Computed values

Nb-doped α-Ga2O3 (R-3c) with 3.12% of the Ga sites substituted (1.3×10²¹ cm⁻³), periodic array of neutral dopants, at the undoped r2SCAN lattice, no spin-orbit coupling by TASK on r2SCAN geometries (remark: not checked against measurements) => Nb contribution to the conduction band minimum 0.4 %, E_c(minority spin) − E_c(majority spin) 0.033 eV